## sphalerite zinc telluride, Sb$_\text{Zn}$ defect, M$_{tot}$ = 1 μ_B at q = 0, M$_{tot}$ = 0 μ_B at q = -1
HISS results
remark: this method missed its lab check
(1−/0) CTL above the VBM: 1.82 eV
(1−/0) CTL below the CBM: 0.81 eV

## fluorinated monoclinic HfO2(001), with 7.6 bridging F per nm², surface Hf atom (bonded to 4 O and 2 F, and to Cl of the adsorbate; 0.9 Å below the adsorbate-free surface's top heavy atom) beside reacted SiCl4 (split into Cl3Si (on Hf and O) and Cl (on Hf)), coverage 0.95 per nm²
PBEsol ΔSCF on r²SCAN+rVV10 geometries results
remark: its lab check passed, but had no case like this; one of several forms of this termination; the surface is metastable, as it has a lower form; other products may be lower; less sure for a transition metal in a compound
Hf 4f7/2 BE shift from the substrate signal: 0.57 eV